compound; symmetry; method; remark; result
HfO2: the (−111) surface of monoclinic HfO2 with 1 O and 4 H added, structure f5702d; -; our DFT code (PBEsol); -; E − E_start -1.99 eV
Cs3Pb2F11; I4/mmm; DD-RSH-CAM with spin-orbit coupling; -; computed DD-RSH-CAM minimum direct gap minus fundamental gap 0.00 eV
CaRu6SiP3; P-6m2; r2SCAN; -; magnetic moment per atom 0.00 μB per atom
Ag11Sb; P-3m1; r2SCAN; -; volume 18.0 Å³/atom
NaHf3Pd4Pt; P4/nmm; r2SCAN+rVV10; -; "crystallographic density Dx 11.90 g cm⁻³; E_compound − E_competing phases 83 meV/atom; E_coh 5.75 eV/atom; electronic DOS g(EF) 0.38 per eV per atom"
Ge in Al39Ga9N48 at −1.5% strain; -; HSE (32% exact exchange); -; formation energy ΔEf from strain-free parent binaries 33 meV per cation
(H3O)Br; R3m; r2SCAN; -; volume 13.8 Å³/atom
SnSe containing 10^19.04 Tl atoms/cm³, grown at 300 °C and anion richness 1 (0 = anion-poor, 1 = anion-rich); -; VASP (PBEsol); an upper limit; log10 of the compensating charge density in cm⁻³ 12